Calculated properties

| formula | system | method | remark | lower limit of log10 of the uptake rate on Cu(111) over that on fluorinated SiO2 (150 °C) | lower limit of log10 of the uptake rate on Cu(111) over that on fluorinated SiO2 (250 °C) | lower limit of log10 of the uptake rate on Cu(111) over that on fluorinated SiO2 (350 °C) | upper limit of log10 of the uptake rate on Cu(111) over that on fluorinated SiO2 (150 °C) | upper limit of log10 of the uptake rate on Cu(111) over that on fluorinated SiO2 (250 °C) | upper limit of log10 of the uptake rate on Cu(111) over that on fluorinated SiO2 (350 °C) |
|---|---|---|---|---|---|---|---|---|---|
| bare Cu(111) versus amorphous SiO2 with 4.1 F per nm² | initial uptake of (cyclopentadienyl)tris(dimethylamido)hafnium with no inhibitor, precursor at 10 Pa | transition-state theory on rev-vdW-DF2//r2SCAN+rVV10 (no better than guessing on published processes) | this method missed its lab check on sticking probabilities; first steps on ideal surfaces, not a film's selectivity; one patch of a glass that a learned potential made; the limits are for a further step that takes 1 s or no time; the slab has a lower form; this approach missed its lab check on selectivity; uptake on Cu(111) may be too high | 0.0 | 0.3 | 0.6 | 4.6 | 6.7 | 8.2 |